Calculated properties

Crystal, Space group, System, Theory, Remark, Result
IrSn3Pb, Aem2, -, PET-MAD-S 1.6 (machine-learned potential), -, heat of formation -0.08 eV/atom
(100)-oriented TiRhPtAu surface, I-4m2, 9.9 Å thick, r2SCAN, -, WF 4.59 eV
TiTa, Cmmm, -, r2SCAN, -, heat of formation 0.09 eV/atom
(010)-oriented YTaN2O surface, Pmc21, 6.1 Å thick, HISS+SOC, -, CBM depth below vacuum 3.21 eV
Mg2Pd3Sb, C2/m, -, r2SCAN, -, electronic DOS in a window of about ±0.4 eV centered on the Fermi energy 0.325 states/eV per atom
(010)-oriented TaSiC2 surface, Cm, 6.5 Å thick, HSE06, doubtful, theoretical band gap Eg 0.46 eV
B3 ZnO, -, "cobalt at the zinc position (CoZn), substituted fraction x = 1/16", SCAN+rVV10, -, total spin magnetic moment of the cell 3 μ_B; maximum local spin moment 2.608 μ_B
In2Ga3Al3Sb8, P1, "neutral gallium-on-indium antisite defect (GaIn) (site 1 of 2), 32-site supercell, all Δμ = 0 relative to the elemental phases", HSE06, -, formation enthalpy -0.07 eV